DFT results

| Crystal | Symmetry | Theory | Work function φ [eV] |
|---|---|---|---|
| Nb4N5(0001) slab | P-6m2 | DFT-r2SCAN | 6.41 |